Simulation summary

compound; system; theory; Ge-Si Wiberg bond order (bond to the leaving group); IAO net charge q(Ge) of the central atom [e]; IAO partial charge of the leaving silicon atom [e]
the first transition state in the aqueous oxidation of the Ge-Si bond of Ge(SiH3)2(OH)-SiH3 (a cluster model of SiGe) by H2O2 with HF; "3 further explicit waters, etchant at 1 mol/L, its parts already together, multistep oxidation; at this point: Si-F forms"; ωB97M-V/SMD//B3LYP-D4; 0.95; 0.28; 0.53
first saddle point for oxidation of the Ge-Si bond of GeH2(SiH3)-SiH3, a cluster model of SiGe, by the HO2⁻ anion in water; "4 further explicit waters, etchant at 1 mol/L, multistep oxidation; at this point: Si-O forms"; ωB97M-V/SMD//B3LYP-D4; 0.98; 0.04; 0.48